First-principles data

formula, space group, case, theory, remark, result
Ru2ZnAl3, No. 123, "(101) face, 11.7 Å film", r²SCAN, -, N(E) within ~0.2 eV of EF 0.274 states/eV per atom
Pd2Te, No. 139, "(001) face, 8.2 Å film", rev-vdW-DF2, -, N(E) within ~0.2 eV of EF 0.652 states/eV per atom
Sc5PtAu4, No. 123, -, HSE03, -, N(E) within ~0.2 eV of EF 0.497 states/eV per atom
Ir4Rh4Ni, -, "(110)-oriented slab, about 11 Å thick (on the ordered crystal's own axes), with Zn for the outermost Ir", HISS, -, N(E) within ~0.2 eV of EF 0.751 states/eV per atom
ZrV4Ru5, P4/mmm, -, optB88-vdW, -, N(E) within ~0.2 eV of EF 1.129 states/eV per atom
Ba2Pt, No. 166, "(11-20) face, 6.8 Å film", r2SCAN+SOC, -, N(E) within ~0.2 eV of EF 0.639 states/eV per atom
rock-salt ScSe, Fm-3m, -, HISS, -, N(E) within ~0.2 eV of EF 0.476 states/eV per atom; mean carrier speed at the Fermi energy 8.539 10⁵ m/s
ErV2Ga4, No. 139, "(100) face, 9.8 Å film", GGA-PBEsol, -, N(E) within ~0.2 eV of EF 1.634 states/eV per atom; spin polarization near the Fermi level -54.93 %; highest spin magnetic moment among all atomic sites 2.567 Bohr magnetons
YTi2Al4, No. 139, -, r2SCAN+SOC, -, N(E) within ~0.2 eV of EF 0.895 states/eV per atom
HfTi5In6, Immm, "(001) surface, 6.3 Å film", HSE, -, N(E) within ~0.2 eV of EF 0.977 states/eV per atom
Zr3Ir2AuAl3, No. 189, -, HSE, -, N(E) within ~0.2 eV of EF 0.155 states/eV per atom
NiAl4, No. 139, "(110) face, 5.9 Å film", DFT-LDA, doubtful, N(E) within ~0.2 eV of EF 0.447 states/eV per atom
VRh, No. 123, "(110) face, 9.5 Å film", HISS, -, N(E) within ~0.2 eV of EF 0.695 states/eV per atom
RuIr3, No. 221, "(111) face, 6.6 Å film", DFT-LDA, -, N(E) within ~0.2 eV of EF 1.296 states/eV per atom
CoGa2, No. 139, "(100) face, 5.9 Å film", GGA-PBEsol, -, N(E) within ~0.2 eV of EF 0.649 states/eV per atom
Zr2Ag3, No. 129, -, r²SCAN, -, N(E) within ~0.2 eV of EF 0.600 states/eV per atom
Ta2Rh, I4/mcm, "(100) surface, 12.5 Å film", r²SCAN, -, N(E) within ~0.2 eV of EF 0.897 states/eV per atom
CaYS2, No. 194, "(11-20) face, 9.7 Å film", GGA-PBEsol, -, N(E) within ~0.2 eV of EF 0.530 states/eV per atom
Ca3Pd2Ag, P4/mmm, "(110) surface, 7.5 Å film", r²SCAN, doubtful, N(E) within ~0.2 eV of EF 0.335 states/eV per atom
Au6Cu5In, -, "(001) film, about 13 Å thick ({110} on the underlying cubic axes), with Ag for the outermost Au", r²SCAN, -, N(E) within ~0.2 eV of EF 0.268 states/eV per atom
Y2Sb, P4/nmm, "(001) surface, 8.4 Å film", GAM, -, N(E) within ~0.2 eV of EF 1.001 states/eV per atom
Co2PtNi2Al5, No. 123, -, r2SCAN+rVV10, -, N(E) within ~0.2 eV of EF 0.395 states/eV per atom
ordered W0.75Mo0.25C, No. 187, "(11-20) face, 5.8 Å film", HSE, -, N(E) within ~0.2 eV of EF 0.445 states/eV per atom
MgPd2Cu, No. 225, "(110) face, 8.6 Å film", DFT-LDA, -, N(E) within ~0.2 eV of EF 0.249 states/eV per atom
MgY2, No. 63, "(001) face, 5.4 Å film", r2SCAN+D3(BJ)-ATM, -, N(E) within ~0.2 eV of EF 1.239 states/eV per atom
ε-Ag3Sn, Pmmn, -, GGA-PBEsol, -, N(E) within ~0.2 eV of EF 0.257 states/eV per atom
LaZr2Ir2, I4/mmm, "(100) surface, 9.0 Å film", optB88-vdW, -, N(E) within ~0.2 eV of EF 1.214 states/eV per atom
MgCu2In, -, "(110)-oriented slab, about 11 Å thick, with Au for the outermost Cu", BEEF-vdW, -, N(E) within ~0.2 eV of EF 0.300 states/eV per atom
MgCu5, C2/m, -, LDA (VWN), -, N(E) within ~0.2 eV of EF 0.315 states/eV per atom
InNiBi, No. 216, "(110) face, 11.2 Å film", GGA-PBEsol, -, N(E) within ~0.2 eV of EF 0.497 states/eV per atom
ordered CrTa0.5Nb0.5C2, No. 166, "(11-20) face, 4.6 Å film", GGA-PBEsol, -, N(E) within ~0.2 eV of EF 0.675 states/eV per atom; spin polarization near the Fermi level 11.90 %; highest spin magnetic moment among all atomic sites 0.720 Bohr magnetons
CrRh3, No. 221, "(311) face, 5.6 Å film", GGA-PBEsol, -, N(E) within ~0.2 eV of EF 1.367 states/eV per atom; spin polarization near the Fermi level 31.41 %; highest spin magnetic moment among all atomic sites 2.703 Bohr magnetons